When a platinum-on-titanium substitution in anatase (titanium dioxide) is calculated with HSE06, the distance from the Pt atom to its nearest neighbour, O (charge +1) is 1.93 Å, the displacement of the Pt atom from the lattice site (charge +1) is 0.00 Å, the distance from the Pt atom to its nearest neighbour, O (charge 0) is 1.98 Å, the displacement of the Pt atom from the lattice site (charge 0) is 0.00 Å, the distance from the Pt atom to its nearest neighbour, O (charge -2) is 1.94 Å and the displacement of the Pt atom from the lattice site (charge -2) is 0.82 Å.
When the reaction SiH2(g) + H* → SiH3* (insertion in a surface bond) at a surface Si atom on Si₀.₅Ge₀.₅(001)-2×1 with H surface coverage, in-plane lattice constant fixed to that of Si (ε = −2.0%) (2.36 nm² simulation cell) is calculated with r²SCAN+rVV10 (remark: a structure isn't fully relaxed; one random arrangement of the alloy), the zero-point correction to the reaction energy (from the separated reactants to the product) is 0.15 eV.
When the gas-phase reaction Hf(CH3O)(MeCp)2(CH3) + Si(NH2)4 → Hf(NHSi(NH2)3)(MeCp)2(CH3) + CH3OH (second reactant: a molecular model of an amino group; surface modeled: silicon nitride) is calculated with ωB97X-D3(BJ), the reaction entropy at 298 K and 1 bar is -16.4 J/(mol K) and the zero-point contribution to the reaction enthalpy is -0.1 kJ/mol.
We ran harmonic transition-state theory on r²SCAN+rVV10//rev-vdW-DF2 on *HCN → *CN + *H on C54-TiSi₂(111) (Si-terminated) (remark: the same calculation in rev-vdW-DF2 missed its lab check on barriers) and found that its log10 of the forward rate constant in s⁻¹ (200 °C) is -0.7, its log10 of the forward rate constant in s⁻¹ (300 °C) is 1.8, its log10 of the forward rate constant in s⁻¹ (400 °C) is 3.5 and its log10 of the reaction probability per collision from the gas (300 °C) is -1.3.